Computed values

PET-OMat-S (machine-learned potential) run on ErAlSi2 [P-3m1] finished: Hill-averaged shear modulus G_H = 38.96 GPa, VRH-averaged elastic modulus E = 100.8 GPa, stiffness matrix element C11 = 134.8 GPa, stiffness matrix element C12 = 71.06 GPa, stiffness matrix element C13 = 50.50 GPa, stiffness matrix element C33 = 122.2 GPa